Computed values

| compound | case | method | remark | result |
|---|---|---|---|---|
| reactant complex of the gas-phase oxidative addition Ru(dmbd)(CO)2 + H2O → RuH(dmbd)(OH)(CO)2 | singlet; dmbd: 2,3-dimethylbutadiene | ωB97X-D3(BJ) | - | d(O–H) for the bond broken by the reaction 0.97 Å; O-H Mayer bond order (bond broken by the reaction) 0.96; Ru–O distance (bond formed in the reaction) 2.32 Å; Mayer bond order for the ruthenium–oxygen bond established in the course of the reaction 0.25; Ru–H distance (bond formed in the reaction) 2.70 Å; Mayer bond order for the ruthenium–hydrogen bond established in the course of the reaction 0.00 |
| transition state for the oxidative addition reaction PtCl2(CO)2 + H2O → PtH(OH)Cl2(CO)2 in the gas phase | on the S = 0 spin surface | ωB97X-D3(BJ) | - | O-H distance (breaking bond) 1.45 Å; O-H Mayer bond order (breaking bond) 0.31; length of the forming Pt–O bond 2.03 Å; MBO(Pt···O) for the bond being formed 0.65; length of the forming Pt–H bond 1.61 Å; MBO(Pt···H) for the bond being formed 0.58 |
| transition state of the gas-phase oxidative addition RhCp(CO) + H2O → RhHCp(OH)(CO) | on the S = 0 spin surface | ωB97X-D3(BJ) | - | O-H distance (breaking bond) 1.47 Å; O-H Mayer bond order (breaking bond) 0.29; length of the forming Rh–O bond 2.08 Å; MBO(Rh···O) for the bond being formed 0.57; length of the forming Rh–H bond 1.57 Å; MBO(Rh···H) for the bond being formed 0.64 |
| gas-phase oxidative addition Ru(C2H5)Cp(CO) + CH3OH → RuH(C2H5)(CH3O)Cp(CO) | - | ωB97X-D3(BJ) | a species has a lower, rearranged form | O–H distance in the product (broken bond) 2.24 Å; Mayer bond order between the formerly bonded O and H atoms in the product 0.02; length of the newly formed Ru–O bond in the product 2.02 Å; Mayer bond order (MBO) of the newly formed Ru–O bond in the product 0.73; length of the newly formed Ru–H bond in the product 1.58 Å; Mayer bond order (MBO) of the newly formed Ru–H bond in the product 0.78 |
| gas-phase oxidative addition of CH3OH to Pt(CH3)2 to form PtH(CH3O)(CH3)2 | - | ωB97X-D3(BJ) | - | O–H distance in the product (broken bond) 3.32 Å; Mayer bond order between the formerly bonded O and H atoms in the product 0.06; length of the newly formed Pt–O bond in the product 1.95 Å; Mayer bond order (MBO) of the newly formed Pt–O bond in the product 0.69; length of the newly formed Pt–H bond in the product 1.53 Å; Mayer bond order (MBO) of the newly formed Pt–H bond in the product 0.84 |
| the gas-phase oxidative addition Rh(CH2CHCH2)(CO) + H2O → RhH(CH2CHCH2)(OH)(CO) | - | ωB97X-D3(BJ) | - | O–H distance in the product (broken bond) 2.71 Å; Mayer bond order between the formerly bonded O and H atoms in the product 0.02; length of the newly formed Rh–O bond in the product 1.98 Å; Mayer bond order (MBO) of the newly formed Rh–O bond in the product 0.84; length of the newly formed Rh–H bond in the product 1.50 Å; Mayer bond order (MBO) of the newly formed Rh–H bond in the product 0.94 |
| the transition state of the gas-phase oxidative addition PtCl2(CO) + H2O → PtH(OH)Cl2(CO) | singlet path | ωB97X-D3(BJ) | - | O-H distance (breaking bond) 1.69 Å; O-H Mayer bond order (breaking bond) 0.23; length of the forming Pt–O bond 1.96 Å; MBO(Pt···O) for the bond being formed 0.76; length of the forming Pt–H bond 1.55 Å; MBO(Pt···H) for the bond being formed 0.75 |
| transition state of the gas-phase oxidative addition Mo(CH2CHCH2)Cp(CO) + H2O → MoH(CH2CHCH2)Cp(OH)(CO) | on the S = 0 spin surface | ωB97X-D3(BJ) | - | O-H distance (breaking bond) 1.43 Å; O-H Mayer bond order (breaking bond) 0.28; length of the forming Mo–O bond 2.15 Å; MBO(Mo···O) for the bond being formed 0.64; length of the forming Mo–H bond 1.74 Å; MBO(Mo···H) for the bond being formed 0.43 |
| reactant complex of the gas-phase oxidative addition RhCp + CH3OH → RhH(CH3O)Cp | spin multiplicity 3 | ωB97X-D3(BJ) | - | d(O–H) for the bond broken by the reaction 0.96 Å; O-H Mayer bond order (bond broken by the reaction) 0.96; Rh–O distance (bond formed in the reaction) 2.24 Å; Mayer bond order for the rhodium–oxygen bond established in the course of the reaction 0.20; Rh–H distance (bond formed in the reaction) 2.76 Å; Mayer bond order for the rhodium–hydrogen bond established in the course of the reaction 0.00 |
| oxidative addition reaction Ir(acac)(CO)2 + CH3OH → IrH(CH3O)(acac)(CO)2 in the gas phase | acac: acetylacetonate | ωB97X-D3(BJ) | - | O–H distance in the product (broken bond) 2.59 Å; Mayer bond order between the formerly bonded O and H atoms in the product 0.00; length of the newly formed Ir–O bond in the product 1.99 Å; Mayer bond order (MBO) of the newly formed Ir–O bond in the product 0.68; length of the newly formed Ir–H bond in the product 1.57 Å; Mayer bond order (MBO) of the newly formed Ir–H bond in the product 0.88 |
| gas-phase oxidative addition of CH3OH to PtCl2(CO) to form PtH(CH3O)Cl2(CO) | - | ωB97X-D3(BJ) | - | O–H distance in the product (broken bond) 2.72 Å; Mayer bond order between the formerly bonded O and H atoms in the product 0.07; length of the newly formed Pt–O bond in the product 1.91 Å; Mayer bond order (MBO) of the newly formed Pt–O bond in the product 0.82; length of the newly formed Pt–H bond in the product 1.51 Å; Mayer bond order (MBO) of the newly formed Pt–H bond in the product 0.90 |
| the reactant complex of the gas-phase oxidative addition RhCl(CO) + CH3OH → RhH(CH3O)Cl(CO) | triplet | ωB97X-D3(BJ) | - | d(O–H) for the bond broken by the reaction 0.97 Å; O-H Mayer bond order (bond broken by the reaction) 0.93; Rh–O distance (bond formed in the reaction) 2.41 Å; Mayer bond order for the rhodium–oxygen bond established in the course of the reaction 0.22; Rh–H distance (bond formed in the reaction) 2.58 Å; Mayer bond order for the rhodium–hydrogen bond established in the course of the reaction 0.00 |